Sc2C (space group #164) by MS-PBEl => N(E) within ~0.2 eV of EF 0.781 states/eV per atom, average Fermi velocity 2.197 10⁵ m/s
ScHfTe4 (space group #10), isolated sheet, 2 layers thick by LDA (VWN) => N(E) within ~0.2 eV of EF 0.412 states/eV per atom